{"compound": "HfO2", "system": "hafnium recoil atom, monoclinic baddeleyite structure, axes a < b < c, β = 99°, bonded to 7 O, 192-atom cell at 0 K, kicked about 3° off [001], 31° from pointing at a bonded neighbour, on a line that passes 1.1 Å from the O atom 1.8 Å ahead", "method": "r2SCAN molecular dynamics", "farthest excursion of the struck atom (after a recoil of 35.7 eV) [Å]": 3.62, "farthest excursion of the struck atom (after a recoil of 39.1 eV) [Å]": 3.80, "farthest excursion of the struck atom (after a recoil of 42.8 eV) [Å]": 4.08}
{"compound": "MoS2", "system": "sulfur recoil atom, 2H polytype, bonded to 3 Mo, 150-atom cell at 0 K, at r2SCAN+rVV10's lattice, kicked along [-1 0.24 0.76 0.03], 38° from pointing at a bonded neighbour, on a line that passes 0.9 Å from the S atom 3.0 Å ahead", "method": "r2SCAN molecular dynamics", "farthest excursion of the struck atom (after a recoil of 20.6 eV) [Å]": 4.73}